Calculated properties

## tetradymite-type Bi2Se2Te, sheet, 3 ML
PBE0@PBE results
VBM depth below vacuum: 6.03 eV

## Al3GaAs3Sb (space group Pm, no. 6)
PET-MAD-S 1.6 (machine-learned potential) results
average volume per atom: 24.4 A^3/atom

## GaAlP2 (space group Pmc21), (010) surface, 20.2 Å film
DFT-r2SCAN results
remark: doubtful: it includes the strain energy of another functional's geometry
E_surf: 0.77 J m-2

## SrH2(111) surface (space group Fm-3m, no. 225), d_slab = 13.5 Å
HSE06@PBE results
VBM depth below vacuum: 4.68 eV